Calculated properties

Within r2SCAN+SOC, a neutral In-on-Sc antisite in ScCo2In [P4/mmm] (32-atom cell, from the pure elements) is found to have a defect formation enthalpy ΔH$_{f}$ of 1.26 eV.